Calculated properties

When vacancy-ordered double perovskite Cs2PtBr6 in Fm-3m is calculated with r2SCAN+rVV10, the density is 5.26 g/cm³, the energy above competing phases is -143 meV/atom and the cohesive energy is 3.08 eV/atom. We ran r2SCAN+rVV10 on Ta₆TeSe₂ in C2/m and found that its density is 12.60 g/cm³, its energy above competing phases is 7 meV/atom, its cohesive energy is 6.88 eV/atom and its states at Fermi level is 0.67 per eV per atom.